DFT results

a free-standing (001) film of 8 cation layers cut from antipolar orthorhombic (Pbca) HfO2, indexed on a 10.0 × 5.2 × 5.0 Å cell, bare
functional: r2SCAN+rVV10
remark: not checked against measurements
surface energy (mean of both faces): 2.21 J/m^2
E − E(bulk monoclinic P21/c): 472.5 meV per cation
bulk energy of the parent phase with respect to monoclinic P21/c bulk: 24.0 meV per cation
vacuum-level difference ΔE_vac between the two sides (absolute value): 0.00 eV

a free-standing (011) film of 12 cation layers cut from non-polar orthorhombic (Pbcn) Hf0.5Zr0.5O2, indexed on a 4.9 × 5.7 × 5.2 Å cell, Hf and Zr in alternate planes, bare
functional: one-shot HSE06 on r2SCAN+rVV10 orbitals and geometries
remark: not checked against measurements
surface energy (mean of both faces): 1.60 J/m^2
E − E(bulk monoclinic P21/c): 399.3 meV per cation
bulk energy of the parent phase with respect to monoclinic P21/c bulk: 82.2 meV per cation

vacuum-separated ZrO₂ (011) slab containing 8 cation planes and constructed from the non-centrosymmetric orthorhombic structure (space group Pca2_1), polar axis c, with 1 × (Cl⁻ added on the positive face and H⁺ added on the negative face) per 38 Å² cell
functional: LDA on r2SCAN+rVV10 geometries
remark: not checked against measurements
surface energy (mean of both faces, relative to the crystal and free HCl at 0 K): 1.14 J/m^2
total energy referenced to the bulk monoclinic (P21/c) crystal and isolated HCl molecules at T = 0 K: 377.0 meV per cation
bulk energy of the parent phase with respect to monoclinic P21/c bulk: 40.1 meV per cation